{"formula": "MgAlIO6", "sg": "P-31c", "xc": "r2SCAN meta-GGA", "nearest neighbours (I–O) [Å]": 1.88, "nearest neighbours (Al–O) [Å]": 1.90, "nearest neighbours (Mg–O) [Å]": 2.15}